the gas-phase dissociation B(NMe3) → B + NMe3
functional: CCSD(T)//ωB97X-D3(BJ)
remark: not checked against measurements
bond strength (BDE, 0 K): 0.91 eV

Pca2₁ ZrO<sub>2</sub> with 6.25% Sr on cation sites, compensated by vacancies on 3.12% of O sites, at zero stress, single quasirandom Zr<sub>30</sub>Sr<sub>2</sub>O<sub>62</sub> supercell without domain walls, tensor axes: 1 long axis, 3 along P (P = 0 in fluorite)
functional: r2SCAN+rVV10
clamped-ion piezoelectric coefficient e33: 0.55 C/m2
internal-strain contribution to the piezoelectric constant e33: -2.14 C/m2
clamped-ion elastic constant C33: 399 GPa

fluorinated monoclinic ZrO<sub>2</sub>(-111) surface at a F coverage of 18.0 nm⁻², reaction Zr* + CO(g) → Zr(CO)* at a top Zr atom (originally bonded to already come out onto the surface, 6.4 Å from its site, and has 6 F), on a reconstructed surface, cell area 1.33 nm²
functional: RPBE//r2SCAN+rVV10
remark: not checked against measurements; a state may be metastable; the surface has many rebuilt forms, and lower ones may exist; the surface is metastable, as it has a lower form
ΔE<sub>rxn</sub> for the ligand-uptake step: 0.34 eV

reaction Rh(acac)3(g) + 3/2 Al(CH3)3(g) → Rh(s) + 3/2 Al(acac)(CH3)2(g) + 3/2 Hacac(g) + 3/4 C2H4(g), Hacac: acetylacetone (enol), acac: acetylacetonate
functional: optB88-vdW//rev-vdW-DF2
remark: this method missed its lab check, putting depositions too far uphill
electronic energy of reaction: -2.83 eV
reaction free energy at 200 °C with each gas at 1 bar: -3.79 eV
reaction free energy at 300 °C with each gas at 1 bar: -3.98 eV
reaction free energy at 400 °C with each gas at 1 bar: -4.16 eV

gaseous LaEtCl2⁻, doublet, anion of: dichloro(ethyl)lanthanum
functional: ωB97X-D3(BJ)
E<sub>ZPE</sub>: 1.737 eV

alpha-quartz silicon(IV) oxide, nitrogen-for-oxygen substitution paired with copper in an interstitial position (N<sub>O</sub>–Cu<sub>i</sub>), charge -1, spin 1/2, about C1 symmetry, nucleus: O with 2 Si at 1.59 to 1.65 Å, 3.7 Å from the atom with the most spin
functional: DFT-HSE06
remark: this charge is never the stable one
Fermi contact hyperfine coupling a<sub>iso</sub> of ¹⁷O: -9.51 MHz
electron–nuclear dipolar coupling constant T for ¹⁷O (A∥ = A<sub>iso</sub> + 2T): -1.35 MHz
¹⁷O quadrupolar coupling constant C<sub>Q</sub>: -5.50 MHz
nuclear quadrupole coupling asymmetry η: 0.42
N↑ − N↓ in the atom's Voronoi cell: 0.009 electrons
integrated s spin density inside the atomic PAW sphere: 0.001 electrons

an O vacancy near the interface of amorphous HfO2 on amorphous InGaZn4O7, 0.9 Å into the amorphous InGaZn4O7 from interface 2, total charge +1, reaction: H in the O vacancy → the vacancy + H on a nearby anion
functional: HISS + transition-state theory with a kT/h prefactor
remark: one path at one site in one model; not checked against measurements
common logarithm of the forward rate coefficient in s⁻¹, with zero-point correction, at 125 °C: -3.6
common logarithm of the forward rate coefficient in s⁻¹, with zero-point correction, at 400 °C: 3.4
common logarithm of the zero-point-corrected back-reaction rate in s⁻¹ at 125 °C: -2.0
common logarithm of the zero-point-corrected back-reaction rate in s⁻¹ at 400 °C: 4.3

gas-phase dissociative ionization e⁻ + Si(NHMe) → Si + NHMe⁺ (rearranged) + 2 e⁻
functional: CCSD(T)//ωB97X-D3(BJ)
remark: not checked against measurements
thermochemical threshold at 0 K: 10.11 eV

adsorbate-free Ru(0001), O atom (in C5H7CuO2; bonded to C, and to Ru of the surface) of the adsorbed product of the step Cu(acac)2 → Cu(acac)* + acac*, adsorption density 0.99 nm⁻²
functional: r2SCAN ΔSCF on r2SCAN+rVV10 geometries
remark: not checked against measurements; the product may have lower forms
O 1s BE shift from O with 2 bonded H neighbors in H<sub>2</sub>O vapor (WF of the adsorbate-free surface added): -4.08 eV
initial-state contribution to ΔCEBE(O 1s) w.r.t. O bonded to 2 H in an isolated H<sub>2</sub>O molecule, with the work function φ of the adsorbate-free slab added: 1.16 eV
screening contribution to the O 1s binding energy shift with respect to O bound to 2 H in gaseous H<sub>2</sub>O, with the work function of the adsorbate-free surface added: -5.24 eV

α-gallium mononitride, arsenic-for-nitrogen substitution (As<sub>N</sub>), charge state +1, 1 unpaired electron, free-carrier scattering neglected, defect concentration 1 × 10²⁰ cm⁻³
functional: PBEsol (partly with r2SCAN force constants) + T-matrix and Boltzmann transport
remark: the same calculation in r2SCAN missed its lab check on dopants that give free carriers; leaves out scattering by the defect's spin or reorientation; rough, as its electronic state depends on the k-points; sensitive to a small gap between the defect's levels
mean rate of pure mass-difference scattering of phonons by defects at 1 THz: 0.038 ns⁻¹
mean rate of pure mass-difference scattering of phonons by defects at 1.5 THz: 0.21 ns⁻¹
mean rate of pure mass-difference scattering of phonons by defects at 2 THz: 0.72 ns⁻¹
mean rate of pure mass-difference scattering of phonons by defects at 3 THz: 5.4 ns⁻¹
mean rate of pure mass-difference scattering of phonons by defects at 4 THz: 27 ns⁻¹
mean rate of pure mass-difference scattering of phonons by defects at 6 THz: 11 ns⁻¹

(20-23) symmetric tilt grain boundary about the [1-210] axis in hcp Re
functional: r2SCAN + Landauer transport
remark: this method missed its lab check
area-specific resistance: 0.933 fΩ m²
R̄: 54.2 %
Landauer conductance per unit area: 0.5811 ×10¹⁵ S/m²

MoO<sub>2</sub>(NH)Br* → MoO<sub>2</sub>NBr* + H* on the Mo/N-terminated β-Mo<sub>2</sub>N(001) surface
functional: harmonic transition-state theory on r2SCAN+rVV10//rev-vdW-DF2
remark: the same calculation in rev-vdW-DF2 missed its lab check on barriers
log10 of the reverse reaction rate per site in s⁻¹ at unit coverages and 300 °C: 0.5

gas-phase ligand exchange between MoCl<sub>4</sub> and SiH(CH<sub>3</sub>)<sub>3</sub> to form MoHCl<sub>3</sub> and SiCl(CH<sub>3</sub>)<sub>3</sub>
functional: transition-state theory with Eckart tunneling on r2SCAN-D4//ωB97X-D3(BJ)
remark: not checked against measurements
log10 rate constant (cm3 molecule-1 s-1, 100 °C, high-P limit): -24.7
log10 rate constant (cm3 molecule-1 s-1, 200 °C, high-P limit): -22.6
log10 rate constant (cm3 molecule-1 s-1, 300 °C, high-P limit): -21.3
log10 rate constant (cm3 molecule-1 s-1, 400 °C, high-P limit): -20.3

a-SiOCN containing 11 at.% H (Si<sub>40</sub>O<sub>40</sub>N<sub>18</sub>C<sub>10</sub>H<sub>14</sub> cell), reaction Si-N + HCl → Si-Cl + H-N of one molecule with one Si-N bond, one typical site, r(Si–N) = 1.72 Å, CN of attacked Si = 2 O + 2 N, CN of leaving N = 3 Si, θ(Si–N–Si) = 122°, 127° from the reacting bond
functional: r2SCAN+rVV10
remark: not checked against measurements; the glass is a bond-switching model
ΔE(free molecule + empty glass → pre-reaction complex): 0.50 eV

a 2-atom Pt cluster on bare β-Si3N4(0001), lowest form found, unreacted with the surface
functional: DFT-PBEsol
remark: the same calculation in r2SCAN+rVV10 missed its lab check; a cluster changed between flat and heaped in this method; the surface is metastable, as it has a lower form
energy gain per atom on clustering of isolated adatoms (positive if clustering is favourable): 0.09 eV
reaction energy for cluster(N) → cluster(N−1) + isolated adatom, all adsorbed: 0.18 eV
energy per atom above the bulk-metal reference: 0.24 eV

hexagonal lanthanum sesquioxide, vacancy on the lanthanum sublattice paired with a vacancy on the oxygen sublattice (V<sub>La</sub>–V<sub>O</sub>), charge -2, spin 1/2, on the O site with 4 La at a mean 2.39 Å, about Cs symmetry, nucleus: O with 4 La at 2.34 to 2.42 Å, 2.34 Å from the atom with the most spin, mean of 2 alike
functional: DD-PBE0 on HSE06 geometries
Fermi contact hyperfine coupling a<sub>iso</sub> of ¹⁷O: -3.33 MHz
electron–nuclear dipolar coupling constant T for ¹⁷O (A∥ = A<sub>iso</sub> + 2T): -1.57 MHz
¹⁷O quadrupolar coupling constant C<sub>Q</sub>: -0.53 MHz
N↑ − N↓ in the atom's Voronoi cell: 0.058 electrons

a-InGaZnO<sub>4</sub> with OH coverage of 6.9 nm⁻², surface O atom (bonded to Zn and Ga, and to Al of the adsorbate; 0.5 Å below the adsorbate-free surface's top heavy atom) beside intact adsorbed AlCl3, adsorption density 0.86 nm⁻²
functional: r2SCAN+rVV10
remark: one small patch, and a learned potential made the glass; the surface is metastable, as it has a lower form; a bond of the surface opens
bonded O–Zn distance: 1.90 Å
bonded O–Ga distance: 1.92 Å
O–Al(ads) bond length: 1.74 Å

aqueous GeH<sub>2</sub>(SiH<sub>3</sub>)-OH + H<sub>3</sub>PO<sub>4</sub> reaction (Ge–O cleavage, SiGe cluster model), microsolvated by 3 extra waters, 1 mol/L etchant, associative route, not the most favorable path found
functional: LC-ωPBE-D3(BJ)/SMD//B3LYP-D4
remark: this method missed its lab check; rough, as a constrained structure stands in for a saddle
effective activation Gibbs energy at 25 °C (maximum rise above the lowest preceding minimum, reactants included): 57.7 kJ mol⁻¹

gaseous SI2, name: sulfur diiodide
functional: ωB97X-D3(BJ)
center–ligand internuclear distance R(S–I): 2.354 Å
angle I-S-I: 103 °

cubic zirconium trialuminide (Al<sub>3</sub>Zr) in Pm-3m, random distribution of Al on the Zr sublattice, c = 5.8/100 per lattice site, or 23% relative to Zr sites only
functional: DFT-PBEsol
density ρ: 3.87 g cm⁻³
(V − V<sub>perfect</sub>)/V<sub>perfect</sub> at equal number of lattice sites (uncertainty ≥ 0.5 pp): -0.2 %

Zr–N bond cleavage in Zr(OH)<sub>3</sub>-NHZr(OH)<sub>3</sub> (a cluster model of an oxidized zirconium nitride surface) by OH⁻ in aqueous solution, 3 additional explicit water molecules, 1 M etchant, hydrolysis
functional: r2SCAN-D4/SMD//B3LYP-D4
remark: this method missed its lab check; no saddle was found, so a constrained structure stands in for it; includes the metal's uptake of water; the metal may hold too few waters; forms with a further bridge, which can be much lower, were left out
Gibbs free energy of activation for Zr–N bond cleavage at 25 °C relative to the separated reactants: -109.2 kJ mol⁻¹

tetragonal GeSi<sub>3</sub> in P-4m2, nickel in an interstitial position (Ni<sub>i</sub>), alloy with an ordered atomic arrangement
functional: DD-RSH-CAM
minimum Ni–Si interatomic distance in charge state +1: 2.32 Å
minimum Ni–Si interatomic distance in charge state 0: 2.27 Å

Ga-doped wurtzite Al<sub>0.75</sub>Sc<sub>0.25</sub>N with Ga on 16.7% of cation sites, (0001) thin film under +1% biaxial strain, one quasirandom Al<sub>28</sub>Sc<sub>12</sub>Ga<sub>8</sub>N<sub>48</sub> supercell, monodomain state
functional: r2SCAN+rVV10
remark: this method missed its lab check
effective piezoelectric coefficient d<sub>33</sub>,f of a clamped film along the film normal: 9.77 pm/V

gas-phase reaction Mg(iPr-amd)2 + NH3 → Mg(NH2)(iPr-amd) + HiPr-amd, iPr-amd: N,N'-diisopropylacetamidinato
functional: ωB97M-V//PBE0-D3(BJ)
remark: not checked against measurements; the saddle lies below the separated products; the reactants first form a complex; the barrier from the reactants' complex may be much higher
one-step activation enthalpy at 298 K relative to the separated reactants: -9.4 kJ mol⁻¹
activation Gibbs energy ΔG‡ at 298 K and 1 bar for a single step, with separated reactants as the zero of energy: 41 kJ mol⁻¹
activation Gibbs energy ΔG‡ at 500 K and 1 bar for a single step, with separated reactants as the zero of energy: 75 kJ mol⁻¹
activation Gibbs energy ΔG‡ at 700 K and 1 bar for a single step, with separated reactants as the zero of energy: 108 kJ mol⁻¹

O vacancy near the a-HfO<sub>2</sub>/monolayer-MoS<sub>2</sub> interface, distance to interface 1 = 2.1 Å, in a-HfO<sub>2</sub>, Hf coordination number 3
functional: HSE06+D3(BJ)
remark: one site in one model; shallow levels aren't counted; a lower structure may be missing
stable charge state q for all Fermi levels in the gap of the MoS<sub>2</sub> monolayer: 2 e

free-standing (111) slab of monoclinic (P21/c) Hf<sub>0.5</sub>Zr<sub>0.5</sub>O<sub>2</sub> with 8 cation layers, interleaved Hf and Zr atomic planes, adsorbate-free
functional: r2SCAN+rVV10
remark: not checked against measurements
average bond length in cation layer 1 from the surface (averaged over both surfaces): 2.107 Å
average bond length in cation layer 2 from the surface (averaged over both surfaces): 2.130 Å
average bond length in cation layer 3 from the surface (averaged over both surfaces): 2.133 Å
average bond length in cation layer 4 from the surface (averaged over both surfaces): 2.134 Å

layer of SiF adsorbed on the nickel/silicon-terminated (010) face of NiSi (indexed with b < a < c), surface cell area 1.16 nm²
functional: rev-vdW-DF2
φ (coverage 10.4 nm⁻²): 6.29 eV
mean Bader partial charge summed over each adsorbate, at 10.4 adsorbates per square nanometer: 0.18 e
φ (coverage 12.1 nm⁻²): 6.61 eV
mean Bader partial charge summed over each adsorbate, at 12.1 adsorbates per square nanometer: 0.14 e
φ (coverage 13.0 nm⁻²): 6.65 eV
mean Bader partial charge summed over each adsorbate, at 13.0 adsorbates per square nanometer: 0.14 e

InAs in F-43m, coherent twin boundary on (111), a rotation twin, with 2×10²⁰ free electrons per cm³
functional: LDA on r2SCAN geometries
remark: not checked against measurements
fault energy per unit area: 18.6 mJ/m²

lone Li atom on a free-standing 1H-MoS<sub>2</sub> sheet, one layer thick, with Nb substituting for one Mo, activated state for permeation through the membrane
functional: r2SCAN+rVV10
distance of closest approach between Li and S atoms: 2.33 Å
deformation energy, E<sub>def</sub>, of the 2D sheet: 1.95 eV

Σ33 (714)[11-2] symmetric tilt grain boundary in rock-salt TiN
functional: DFT-r2SCAN
remark: not checked against measurements
grain boundary energy per unit area: 2.408 J m⁻²
interfacial excess volume per unit area: 0.59 Å

isolated neutral Li–Co atom pair, lowest-energy electronic solution found, vs. two non-interacting atoms
functional: scalar-relativistic LDA
remark: not checked against measurements
interaction energy at a separation of 1.3 Å: 1.654 eV
interaction energy at a separation of 1.4 Å: 0.674 eV
interaction energy at a separation of 1.5 Å: -0.001 eV
interaction energy at a separation of 1.6 Å: -0.571 eV
interaction energy at a separation of 1.8 Å: -1.499 eV
interaction energy at a separation of 2 Å: -1.948 eV

amorphous Ga-Zn-O with Ga:Zn = 2:1, Ga atom (bonded to 4 O and 1 H; to 4 O without the defect; 1.78 Å from the defect) at an O vacancy holding two H (charge +2; as one H on metal and a hydroxyl; the missing O was bonded to 3 Ga; nearest metals Ga at 1.6 Å, Ga at 2.0 Å, Ga at 2.7 Å, Ga at 3.4 Å and Ga at 3.4 Å)
functional: HSE06 on r2SCAN geometries
remark: such values missed their lab check; a learned potential made the glass; includes a lasting rearrangement of the glass
C_Q (e²qQ/h) of ⁷¹Ga: 24.5 MHz